Computed values

gas-phase reaction HfCl3(dmp) → HfCl3 + dmp, dmp: 3-dimethylaminopropyl by CCSD(T)//PBE0-D3(BJ) (remark: not checked against measurements) => bond dissociation enthalpy at 298 K 403.2 kJ/mol